## AlMoO3 (P21/m)
DFT (r2SCAN) results
K0: 148 GPa

## β-ZnC2O4
r2SCAN+rVV10 results
K0: 63 GPa

## Co3RuO8 (Immm)
DFT (r2SCAN) results
K0: 274 GPa

## Cu4Hg8PdGa3S16 (I-4)
DFT (r2SCAN) results
K0: 69 GPa